Calculated properties

- TaNb3C4 (space group Pm-3m), neutral Nb-on-Ta antisite, 32-atom cell: GGA-PBE (remark: doubtful: the k-mesh, or the interpolation on it, may be too coarse) electronic density of states near the Fermi level (within about 0.4 eV) 0.351 states/eV per atom